Calculated properties

Q: What does DFT-r2SCAN give for Ca2PtGe3 (P6/mmm)?
A: The density of states within about 0.4 eV of the Fermi level is 0.246 states/eV per atom.

Task: estimate the HSEsol result for a substitutional Ge impurity at the Si site (GeSi) in LaMo2Si2C (P4/mmm) (1/8 substitution).
Answer: density of states within about 0.4 eV of the Fermi level 0.340 states/eV per atom

Q: What does HSE12s give for Y4InS2 (P21/m)?
A: The density of states within about 0.4 eV of the Fermi level is 0.522 states/eV per atom.

Q: What does DFT-PBEsol give for a neutral H interstitial defect (H_i) in 6R-calcium disilicide (R-3m) (24 atoms per supercell) (remark: doubtful)?
A: The density of states within about 0.4 eV of the Fermi level is 0.248 states/eV per atom.